* AuSn6Se3S2 (C2/m): r2SCAN+rVV10 electrons per atom (filled shells, Au 5d) 9.6, band centre from the Fermi level (filled shells, Au 5d) -5.37 eV, electrons per atom (filled shells, Sn 5s) 1.8, band centre from the Fermi level (filled shells, Sn 5s) -6.58 eV, electrons per atom (filled shells, Sn 5p) 1.9, electrons per atom (filled shells, Se 4p) 4.4